First-principles data

[HSE] interstitial H near the Al2SiO5/GaN(0001) interface, 2.8 Å into the amorphous Al2SiO5 from interface 2, the N face, (000-1), of GaN against Al2SiO5, bonded to 1 O at charge +1, bonded to 1 Al at charge -1, Fermi level at the VBM of GaN, against H2 molecules (remark: one site in one model; its depth differs with its charge; not checked against measurements): formation energy of the defect with charge q = -1 = 3.17 eV
[TASK on r2SCAN geometries] Ga-site-doped GaAs (F-43m) with 6.9×10²⁰ Hg atoms per cm³ (3.12% of that sublattice), periodic array of neutral dopants, at the undoped r2SCAN lattice, no spin-orbit coupling (remark: the same calculation in HSE06 missed its lab check): calculated bandgap shift upon doping, measured between the host-like band edges = -0.133 eV